DFT results

PBEsol predicts that hafnium indium nitride (Hf3InN) in Pmmm, #47 has a volume of 17.6 Å³/atom.